First-principles data

| crystal | symmetry | case | method | remark | result |
|---|---|---|---|---|---|
| calcium rhodium fluoride (CaRhF5) | C2/c | electrons as charge carriers | r²SCAN + SOC | The undoped crystal's own electrons and holes change the coefficient by 10 μV/K or more up to 10¹⁸ per cm³ at 900 K, and the second set's often at heavier doping and lower temperature too. Those values hang on the gap, and on giving electrons and holes the same relaxation time. r2SCAN usually makes a gap too narrow. HSE06 gives these bands a gap of 3.11 eV | Seebeck coefficient at 600 K (doping 1e+18 per cm³) -771 μV/K; Seebeck coefficient at 600 K (doping 1e+19 per cm³) -572 μV/K; Seebeck coefficient at 600 K (doping 1e+20 per cm³) -374 μV/K; Seebeck coefficient at 600 K (doping 1e+21 per cm³) -172 μV/K |
| BaVO2(PO4) | P21/c | at 300 K | r2SCAN | - | lattice thermal conductivity within one 100 nm grain (a) 1.0 W/(m K); lattice thermal conductivity within one 100 nm grain (b) 1.5 W/(m K); lattice thermal conductivity within one 100 nm grain (c) 1.6 W/(m K) |
| stannite Cu2HgSnS4 | - | - | r2SCAN | - | vibrational free energy (50 K) 32 meV/atom; vibrational free energy (100 K) 27 meV/atom; vibrational free energy (200 K) 5 meV/atom; vibrational free energy (298 K) -27 meV/atom; vibrational free energy (600 K) -167 meV/atom; vibrational free energy (1000 K) -412 meV/atom |
| CaGeO3 wollastonite | P-1 | electrons as charge carriers | HSE06 + SOC | - | Seebeck coefficient at 300 K (doping 1e+18 per cm³) -392 μV/K; Seebeck coefficient at 300 K (doping 1e+19 per cm³) -202 μV/K; Seebeck coefficient at 300 K (doping 1e+20 per cm³) -63 μV/K |
| Ba2Ca2P2O | I4/mmm | T/K = 300 | r²SCAN+rVV10 | - | lattice thermal conductivity 4.5 W/(m K); isotopically pure lattice thermal conductivity 4.6 W/(m K); lattice thermal conductivity in 100 nm grains 2.8 W/(m K); lattice thermal diffusivity 3.0 mm²/s; isochoric heat capacity 1.51 MJ/(m³ K); heat capacity weighted anharmonic linewidth percent of frequency 2.1 |
| gallium telluride (Ga2Te5) | Cc | - | r²SCAN and r²SCAN+rVV10 | signs depend on the cell's orientation | ions' part of the Pockels coefficient (r33) -1.60 pm/V; ions' part of the Pockels coefficient (r13) -0.22 pm/V; ions' part of the Pockels coefficient (r51) 2.08 pm/V; ions' part of the Pockels coefficient (r11) 1.25 pm/V; ions' part of the Pockels coefficient (r31) 0.52 pm/V; ions' part of the Pockels coefficient (r42) -0.51 pm/V |
| NiV2Te2O10 | P-1 | T/K = 600 | r²SCAN+U | - | frequency below which heat is carried (50%) 64 cm-1; frequency below which heat is carried (90%) 355 cm-1 |
| CaZnOS | P6_3mc | - | r2SCAN | - | energy of formation -2.1 eV/atom |
| Ca2ZnPN | P2_1/m | - | r²SCAN + SOC | - | undoped conductivity over relaxation time (600 K) 0.00014 ×10¹⁸ per Ω m s; undoped conductivity over relaxation time (900 K) 0.011 ×10¹⁸ per Ω m s |
| Ag2CdGeTe2Se2 | C2 | - | r²SCAN+rVV10 | - | vibrational free energy (50 K) 20 meV/atom; vibrational free energy (100 K) 11 meV/atom; vibrational free energy (200 K) -19 meV/atom; vibrational free energy (298 K) -61 meV/atom; vibrational free energy (600 K) -234 meV/atom; vibrational free energy (1000 K) -522 meV/atom |
| Zr3GeO8 | I-42m | - | r2SCAN | - | mean linear thermal expansion at 300 K 6.4 ppm/K; mean linear thermal expansion from 300 to 1000 K 7.6 ppm/K; fully quasi harmonic thermal expansion at 300 K 6.6 ppm/K; mean Gruneisen parameter at 300 K 1.46; thermal pressure at 300 K 4.0 MPa/K; zero point swelling 0.65 % of volume |
| IrSF | P3m1 | - | r²SCAN and r²SCAN+rVV10 | signs depend on the cell's orientation | electrons' part of the Pockels coefficient (r33) 7.11 pm/V; electrons' part of the Pockels coefficient (r22) -1.63 pm/V; electrons' part of the Pockels coefficient (r51) -1.84 pm/V; electrons' part of the Pockels coefficient (r13) -0.70 pm/V |
| CdGeAsP | I2_12_12_1 | - | r²SCAN + SOC | The undoped crystal's own electrons and holes change the coefficient by 10 μV/K or more up to 10¹⁸ per cm³ at 900 K, and the second set's often at heavier doping and lower temperature too. Those values hang on the gap, and on giving electrons and holes the same relaxation time. r2SCAN usually makes a gap too narrow. HSE06 gives these bands a gap of 1.07 eV | undoped Seebeck coefficient (a, 600 K) -376 μV/K; undoped Seebeck coefficient (a, 900 K) -250 μV/K; undoped Seebeck coefficient (b, 600 K) -393 μV/K; undoped Seebeck coefficient (b, 900 K) -258 μV/K; undoped Seebeck coefficient (c, 600 K) -370 μV/K; undoped Seebeck coefficient (c, 900 K) -254 μV/K |
| ordered Sn0.5Ge0.5Se2 | P-42c | T/K = 300 | r²SCAN+rVV10 | - | lattice thermal conductivity within one 100 nm grain (a) 1.2 W/(m K); lattice thermal conductivity within one 100 nm grain (b) 1.2 W/(m K); lattice thermal conductivity within one 100 nm grain (c) 1.4 W/(m K) |
| calcium rhodium oxide (Ca3RhO6) | R-3 | - | r2SCAN | - | rms displacement along one axis at 298 K (Ca) 0.081 Å; rms displacement along one axis at 298 K (Rh) 0.063 Å; rms displacement along one axis at 298 K (O) 0.086 Å |
| Ga4GeSb2Se | I-42m | - | r²SCAN+rVV10 | - | rms displacement at 298 K (Se, c) 0.094 Å; rms displacement at 298 K (Se, perpendicular to c) 0.095 Å |